[HSE12s] WRu8 [I4/mmm], +1.5% shear strain between [001] and [110]: theoretical band gap = 0.00 eV
[GGA-PBEsol] CsRbH2 [P4/mmm], -1.2% biaxial strain in the (110) plane (remark: without LO-TO splitting): top zone-centre optical mode = 726 cm^-1